We ran DFT (r2SCAN) on TmNpO4 (R-3m) and found that its effective density of valence states at 300 K is 4.6e+19 per cm³, its distance to the next valence band of its spin is 0.22 eV and its distance to the valence top of the other spin is 1.81 eV.
When Li3YNp2Se6 (C2/m) is calculated with DFT (r2SCAN), the effective density of valence states at 300 K is 5.9e+19 per cm³, the distance to the next valence band of its spin is 0.00 eV and the distance to the valence top of the other spin is 1.54 eV.